Calculated properties

| Crystal | Space group | Case | Functional | Remark | Result |
|---|---|---|---|---|---|
| wolframite-type InVO4 | - | Rh_In, sublattice concentration 1/4 | DFT (r2SCAN) | doubtful | substitution energy 2.7 eV |
| Al2BP2As | P3m1 | (11-20) surface, 7.4 Å film | DFT (LDA) | doubtful: it includes the strain energy of another functional's geometry | surface energy 1.0 J/m2 |
| IrRh2Al3 | P4/mmm | - | DFT (LDA) | - | density of states within about 0.2 eV of the Fermi level 0.293 states/eV per atom |
| Cd4Sn5GeO16 | P-1 | neutral Sn_i, 26-atom host supercell | hybrid DFT (HSE06) | - | largest shift of a host atom 2.000 Å |
| YSc2S3 | P-3m1 | - | DFT (r2SCAN) | - | lattice constant a 3.757 Å; lattice constant c 9.225 Å |
| Sn3GeO5 | P21 | neutral O vacancy (site 2 of 5), 36-atom cell, from the pure elements | DFT (r2SCAN) | - | formation energy 3.5 eV |
| NbV2 | Fd-3m | Ti_Nb, sublattice concentration 1/8 | DFT (r2SCAN) | - | substitution energy 0.4 eV |
| SrMg2InSn | I4mm | (100)-oriented surface, film 9.3 angstroms in thickness | DFT (PBEsol) | doubtful: the k-mesh, or the interpolation on it, may be too coarse | work function 3.5 eV |
| Ru2Co2NiRh | Pmm2 | - | DFT (r2SCAN) | - | density of states within about 0.4 eV of the Fermi level 1.083 states/eV per atom; spin polarisation near the Fermi level -30.69 %; largest spin moment on one atom 1.968 μB |
| ZrW2MoS8 | Pmm2 | - | GFN1-xTB (tight binding) | doubtful: it relaxed to a cell whose proportions differ from the given one's by over 8% | volume 18 Å³/atom |
| Sr4P2ClBr | P2/m | - | DFT (r2SCAN) | doubtful | electron effective mass 0.46 m_e |
| Mg3Y3AuCu2 | P-62m | (10-10)-oriented surface, film 12.8 angstroms in thickness | r2SCAN+SOC | - | work function 3.1 eV |
| Ta4CoP | P4/mcc | neutral V_Co, 24-atom host supercell | DFT (r2SCAN) | - | density of states within about 0.4 eV of the Fermi level 0.735 states/eV per atom |
| PtAg3 | Pm-3m | (311)-oriented surface, film 7.3 angstroms in thickness | optB88-vdW | doubtful: it includes the strain energy of another functional's geometry | surface energy 1.4 J/m2 |
| Ca2Rh | Fm-3m | (111) surface, 3.9 Å film | hybrid DFT (HSE06) | - | work function 2.7 eV |
| Au4Cu3In | Fmmm | - | TM | - | density of states within about 0.4 eV of the Fermi level 0.315 states/eV per atom |
| In2GaAl3As6 | P1 | - | hybrid DFT (HSE06) | - | calculated widest gap near the Fermi level 1.480 eV; calculated gap between filled and empty levels 1.480 eV |
| YHfNi | P4/nmm | (101) surface, 14.6 Å film | r2SCAN+rVV10 | - | work function 2.9 eV |
| Ti3RhPt2 | - | thin film exposing the (110) face, ~8 Å thick ({110} of the parent tetragonal lattice), outermost Pt replaced by Pd | DFT (PBEsol) | - | density of states within about 0.2 eV of the Fermi level 1.346 states/eV per atom; spin polarisation near the Fermi level 0.82 %; largest spin moment on one atom 0.082 μB |
| Nb6O | C2/m | N substituting for O, 1 in 4 | DFT (PBEsol) | - | density of states within about 0.4 eV of the Fermi level 0.717 states/eV per atom |
| CdZn3S4 | R3m | - | Stillinger-Weber (force field) | - | volume 21 Å³/atom |
| Ba2Au3Sn4As | P-4m2 | neutral Au_i, 30-site supercell, all Δμ = 0 relative to the elemental phases | hybrid DFT (HSE06) | doubtful: it includes the strain energy of another functional's geometry | formation energy 0.5 eV |
| Pd6Ge2As | P-62m | (10-10)-oriented surface, film 5.9 angstroms in thickness | HSE03 | doubtful: it includes the strain energy of another functional's geometry | surface energy 1.4 J/m2 |
| Ti2Rh3 | I4/mmm | (001)-oriented surface, film 22.4 angstroms in thickness | PET-OMAD-S (machine-learned potential) | - | surface energy 1.7 J/m2 |
| In4GaAs2Sb3 | Imm2 | (100)-oriented surface, film 4.4 angstroms in thickness | DFT (LDA) | - | ionization potential 5.0 eV |
| RbNa2AsCl6 | R-3 | - | SevenNet-l3i5+D3(BJ) (machine-learned potential) | - | formation energy -1.5 eV/atom |
| Ni3CuO | Pm-3m | neutral O vacancy, 40-atom cell, from the pure elements | MS1 | doubtful: it includes the strain energy of another functional's geometry | formation energy 0.0 eV |
| Nb2Mo3 | P4/mmm | (110)-oriented surface, film 4.5 angstroms in thickness | DFT (PBEsol) | - | work function 4.5 eV |
| Ag2GeS3 | Imm2 | (100)-oriented surface, film 7.6 angstroms in thickness | DFT (LDA) | - | ionization potential 5.9 eV |
| Ti2Te | I4/mmm | - | DFT (r2SCAN) | - | lattice constant a 3.534 Å; lattice constant c 8.763 Å |
| Fe4Sb4SeS3 | P1 | - | MACE-MPA-0 (machine-learned potential) | - | transverse speed of sound in a polycrystal 3.333 km/s; elastic Debye temperature 427.5 K |
| Sr5SSe4 | I4/mmm | neutral V_Sr (next to 4 S and 2 Se), 30-atom host supercell | DFT (r2SCAN) | - | mean outward shift of the defect site's first shell of neighbours 0.068 Å; largest shift of a host atom 0.167 Å |